First-principles data

Q: What does optB88-vdW on rev-vdW-DF2 geometries give for an ordered monolayer of the alcohol C12H26O (R-OH → RO* + ½ H2, R = dodecyl) on adsorbate-free Ru(0001) surface (grafting density 3.97 molecules/nm², 1 per simulation cell) (remark: not checked against measurements; noisy by about 0.05 eV)?
A: The work function of the surface without the monolayer is 5.32 eV.

Task: estimate the optB88-vdW on rev-vdW-DF2 geometries result for an ordered monolayer of the phosphonic acid C10H6F17O3P (R-PO(OH)2 → RPO3* + H2, R = 1H,1H,2H,2H-perfluorodecyl) on adsorbate-free W(110) surface (grafting density 3.54 molecules/nm², 1 per simulation cell) (remark: not checked against measurements; noisy by about 0.05 eV).
Answer: work function of the surface without the monolayer 5.06 eV

Task: estimate the BEEF-vdW on rev-vdW-DF2 geometries result for an ordered monolayer of the carboxylic acid C12H24O2 (R-COOH → RCOO* + ½ H2, R = undecyl) on adsorbate-free Mo(110) surface (grafting density 4.77 molecules/nm², 1 per simulation cell) (remark: not checked against measurements).
Answer: work function of the surface without the monolayer 4.79 eV

Q: What does r2SCAN+rVV10 on rev-vdW-DF2 geometries give for an ordered monolayer of the thiol C6H5F9S (R-SH → RS* + ½ H2, R = 1H,1H,2H,2H-perfluorohexyl) on adsorbate-free Cu(111) surface (grafting density 3.04 molecules/nm², 1 per simulation cell) (remark: not checked against measurements)?
A: The work function of the surface without the monolayer is 4.94 eV.

Q: What does optB88-vdW on rev-vdW-DF2 geometries give for an ordered monolayer of the carboxylic acid C19H38O2 (R-COOH → RCOO* + ½ H2, R = octadecyl) on adsorbate-free Ag(111) surface (grafting density 3.97 molecules/nm², 2 per simulation cell) (remark: not checked against measurements; noisy by about 0.05 eV)?
A: The work function of the surface without the monolayer is 4.80 eV.